NiAs-type AlAs (P63/mmc), neutral Al interstitial, 72-atom cell; DFT (PBE); electronic density of states near the Fermi level (within about 0.4 eV): 0.161 states/eV per atom
WTaS4 (P-6m2), neutral missing S atom (next to 3 Ta), 24-atom cell; rev-vdW-DF2; electronic density of states near the Fermi level (within about 0.4 eV): 0.248 states/eV per atom
C15 Laves phase TaV2, W atom occupying a Ta lattice site, 1 in 8; r2SCAN+SOC; electronic density of states near the Fermi level (within about 0.4 eV): 1.173 states/eV per atom
Ti4TaNbRu6 (Amm2); optB88-vdW (remark: doubtful); electronic density of states near the Fermi level (within about 0.4 eV): 0.623 states/eV per atom